Simulation summary

## Mo-doped rutile GeO<sub>2</sub> (P42/mnm) with 4.17% of the Ge sites substituted (1.5×10²¹ cm⁻³), periodic array of neutral dopants, at the undoped r2SCAN lattice, no spin-orbit coupling
HSE06 on r2SCAN geometries results
remark: not checked against measurements
supercell magnetic moment per dopant atom: 2 μ_B
on-site magnetic moment of molybdenum: 1.68 μ_B
magnetic moment on the atoms neighboring Mo: 0.04 μ_B

## InP (F-43m) at a substitutional Hf doping level of 6.1×10²⁰ cm⁻³ (In-site dopant fraction x = 3.12%), periodic array of neutral dopants, at the undoped r2SCAN+rVV10 lattice, no spin-orbit coupling
LAK on r2SCAN geometries results
remark: not checked against measurements; dopant states pin the Fermi level, so the carrier count is an estimate
supercell magnetic moment per dopant atom: 0.94 μ_B
on-site magnetic moment of hafnium: 0.41 μ_B
magnetic moment on the atoms neighboring Hf: -0.04 μ_B

## InAlP<sub>2</sub>:Sn (P-4m2, 12.5% of Al sites, [Sn] = 1.4×10²¹ cm⁻³), ordered alloy, periodic array of neutral dopants, at the undoped r2SCAN lattice, no spin-orbit coupling
HSE06 on r2SCAN geometries results
remark: not checked against measurements; unreliable, as the coarse k-mesh may polarize the carriers falsely; its carriers are neither clearly free nor bound
supercell magnetic moment per dopant atom: 1 μ_B
on-site magnetic moment of tin: 0.17 μ_B
magnetic moment on the atoms neighboring Sn: 0.31 μ_B